the gas-phase reaction SnCl3(NEt2) → SnHCl3 + EtN=CHMe was studied in ωB97M-V//PBE0-D3(BJ) (remark: not checked against measurements), where its reaction enthalpy at 298 K equals 83.6 kJ/mol, its Gibbs energy of reaction at 298 K and 1 bar equals 30 kJ/mol, its Gibbs energy of reaction at 500 K and 1 bar equals -9 kJ/mol and its Gibbs energy of reaction at 700 K and 1 bar equals -48 kJ/mol. Within HSE06 (partly with r2SCAN force constants) + T-matrix and Boltzmann transport, a Te dopant on a Sb site (Te$_\text{Sb}$) in Al1 Sb1 (F$\bar{4}$3m) (charge +1, no free-carrier scattering, 1e20 defects/cm³, 300 K, relaxation-time approximation) (remark: the same calculation in r2SCAN missed its lab check on dopants that give free carriers; the defect's scattering is probably a little low) is found to have a phonon frequency (below which 50% of the heat is carried) of 1.8 THz and a phonon mean free path (below which 50% of the heat is carried) of 290 nm. atomic H adsorbed on Ni/Si-terminated NiSi(111) precovered with 2.6 H per nm² (1.54 nm² cell) was studied in rev-vdW-DF2 (remark: the layer rearranges into a higher form than its reference, and a lower one may exist), where its net Bader charge on the adsorbate equals -0.62 e, its work function change on adsorption equals 0.00 eV and its highest harmonic wavenumber of the adsorbate equals 2037 cm-1. volume diffusion of Ni in BCC W was studied in r²SCAN (remark: this method missed its lab check), where its migration barrier of the pair of substitutional Ni and a vacancy on W sites equals 1.75 eV and its migration barrier of the Ni interstitial or interstitialcy equals 0.11 eV. Within B3LYP-D4/C-PCM, the first transition state in the aqueous cleavage of the Si-C bond of Si(OH)3-CH=CH2 (a cluster model of a low-k film, as made or after a plasma) by F⁻ (3 further explicit waters, etchant at 1 mol/L, associative path; at this point: Si-F forms) is found to have a Si-C distance (bond to the leaving group) of 1.876 Å, a magnitude of the imaginary frequency of 178 cm-1, a Si-F distance (forming bond) of 2.159 Å and an angle between the forming bond and the bond to the leaving group of 179 degrees. the Si-N bond-breaking step in wet etching of hydrogen-rich nitride or polysilazane by water alone (cluster model SiH(NH$_{2}$)$_{2}$-NHSiH$_{3}$) (3 further explicit waters, in pure water, associative path) was studied in ωB97M-V/SMD//B3LYP-D4 (remark: this method missed its lab check; ωB97M-V's Si-N barriers are far below those from measured etch rates), where its gas-phase electronic part of the Gibbs energy barrier at 25 °C equals 33.5 kJ/mol, its continuum solvation part of the Gibbs energy barrier at 25 °C equals -5.1 kJ/mol, its zero-point part of the Gibbs energy barrier at 25 °C equals 3.9 kJ/mol, its thermal enthalpy part of the Gibbs energy barrier at 25 °C equals -1.0 kJ/mol and its entropic (-TΔS) part of the Gibbs energy barrier at 25 °C equals 43.6 kJ/mol. the cleavage of adsorbed HCHO into adsorbed CH$_{2}$ and one O adatom on the Si-terminated (021) face of TiSi$_{2}$ in the C49 structure (lattice constants ordered a < c < b) was studied in RPBE//rev-vdW-DF2, where its energy of the transition state relative to the gas-phase reactant equals -0.46 eV. Within rev-vdW-DF2, the elementary step CH$_{3}$CH$_{2}$C* + * → CH$_{3}$CHC* + H* on Al$_{3}$Ti(110) with Al termination (remark: not checked against measurements) is found to have a reaction energy (each species adsorbed separately) of 0.27 eV. Within RPBE ΔSCF on r2SCAN+rVV10 geometries, a surface Co atom (bonded to 9 Co, and to Al of the adsorbate; level with the adsorbate-free surface's top heavy atom; one of 3 alike) beside reacted AlCl3 (split into AlCl (on Co) and 2 × Cl (on Co)) on bare Co(0001) slab (coverage 1.19 per nm²) (remark: its lab check passed, but had no case like this; its calibration, in a metal, may not carry over; other products may be lower; about the mean of a spin-split line) is found to have a core-level Co 2p3/2 binding energy (from the Fermi level, calibrated to one measured line) of 778.19 eV. The reaction Hf(NMe2)4 → C8H23HfN4* + H* (by C-H scission; Hf(NMe2)4 = tetrakis(dimethylamido)hafnium) at a full inhibitor layer of trimethoxy(propyl)silane (bound by Si(nPr)(OMe)3 → SiC6H15O3* + ½ H2; 1.9 per nm²) on Ru(0001) (clean surface) (1.57 nm² cell, gas at 10 Pa) was studied in transition-state theory on rev-vdW-DF2//r2SCAN+rVV10 (remark: not checked against measurements; with estimated vibrations), where its Arrhenius activation energy of the reaction from the adsorbed state (250 °C) equals 1.31 eV, its log10 of the rate constant of the reaction from the adsorbed state in s⁻¹ (250 °C) equals -4.0, its log10 of the reverse rate constant in s⁻¹ (250 °C) equals 6.7 and its log10 of the reaction probability per collision (250 °C) equals -18.0. Zr(OiPr)4 adsorbed on α-cristobalite SiO2(101) with 4.9 single silanols per nm² (coverage 0.61 per nm², intact) was studied in r2SCAN+rVV10 (remark: at best metastable, as a reacted form is lower in r2SCAN+rVV10), where its shortest bond from adsorbate Zr to surface O equals 2.42 Å, its shortest hydrogen bond (O-H···O, from the surface's H to the acceptor) equals 1.64 Å, its largest change in Zr-O bond length on adsorption equals 0.088 Å and its largest change in C-O bond length on adsorption equals 0.028 Å. a freestanding (101)-oriented Hf$_{0.5}$Zr$_{0.5}$O$_{2}$ thin film 8 cation layers thick, cut from the ferroelectric orthorhombic Pca2_1 phase (polar axis c, Hf and Zr in alternate planes, with 2 × (O replaced by 2 F) on each face per 37 Å² cell) was studied in r2SCAN on r2SCAN+rVV10 geometries (remark: not checked against measurements; includes the effect of the field from its faces' net charge; it may have no barrier to the lower form; only metastable), where its excess energy per surface area (mean of both faces, relative to the crystal and free HF and H2O at 0 K) equals -0.343 J/m², its energy relative to the bulk monoclinic (P21/c) phase and free HF and H2O at 0 K equals -43.7 meV per cation and its energy change from the bare film (per O replaced by 2 F, taking up HF and giving off H2O, negative if favorable) equals -2.634 eV. dissociation of adsorbed AlCl₂I into adsorbed AlCl₂ and an adsorbed I atom on Al-terminated γ-TiAl(110) was studied in RPBE//rev-vdW-DF2 (remark: this method puts whole depositions too far uphill), where its reaction energy (each species adsorbed separately) equals -0.03 eV. Within HISS + transition-state theory with r2SCAN prefactors, hydrogen interstitial in a-Ga$_{2}$O$_{3}$ (180-atom sample no. 8) (remark: a learned potential made the glass; the activation energy is too high, to judge by measurements; the highest saddle's energy is only estimated) is found to have an activation energy of the defect's diffusivity (charge +1, 100 to 400 °C) of 1.29 eV and a log10 of the diffusivity's Arrhenius prefactor in cm²/s (charge +1, 100 to 400 °C) of -2.0. Within r2SCAN+rVV10, the 8-formula-unit anatase TiO$_{2}$ cell containing 1 substitutional La_Ti and 1 interstitial Li_i (lowest arrangement found, stress-free, space group P1) (remark: not checked against measurements) is found to have a mean bond length of La of 2.350 Å, an effective coordination number of La of 5.7, a mean bond length of Ti of 1.937 Å, an effective coordination number of Ti of 5.5, a mean bond length of Li of 1.928 Å and an effective coordination number of Li of 5. The reaction BH2* → BH* + H* (decomposition of an adsorbed fragment; the group's H moves to a surface Si atom that is three or more bonds from its site, and its B atom bonds to a surface Si atom that is two bonds from its site) at the two atoms of one dimer (Si-BH2 and Si-H) on otherwise clean Si(001)-2×1, strained by +1.5% in its plane (2.44 nm² cell) was studied in r2SCAN+rVV10 (remark: not checked against measurements; a bare dimer is flat rather than buckled in some state; on this stretched face a flat dimer may be lower; other bonds change too; the surface rearranged as it relaxed), where its reaction energy equals -0.75 eV.